Simulation summary

MoTeSe (Pmn2$_{1}$)
functional: PET-OMat-S (machine-learned potential)
ΔE$_{f}$: -0.19 eV/atom

Ta4Ru3Co (I4/mmm)
functional: SevenNet-0 (machine-learned potential)
ΔE$_{f}$: -0.28 eV/atom

CaNi$_{5}$Se$_{6}$ (C2/m)
functional: PBEsol
ΔE$_{f}$: -0.45 eV/atom

BaCrO4 (I41/a)
functional: r2SCAN
ΔE$_{f}$: -2.50 eV/atom
measured: BaCrO4 (Pnma): formation enthalpy = -1446 kJ/mol (298 K)

PbBeZn$_{2}$S$_{4}$ (P3m1)
functional: PBEsol
ΔE$_{f}$: -0.67 eV/atom

Mo$_{3}$CrAl$_{2}$C$_{2}$ (P3m1)
functional: RPA@r2SCAN
ΔE$_{f}$: -0.19 eV/atom

In6P2AsSb3 (P3m1)
functional: AM05
remark: doubtful: it includes the strain energy of another functional's geometry
ΔE$_{f}$: -0.10 eV/atom

RhCuAl$_{2}$ (P4/mmm)
functional: RPA@PBEsol
remark: doubtful: it includes the strain energy of another functional's geometry
ΔE$_{f}$: -0.65 eV/atom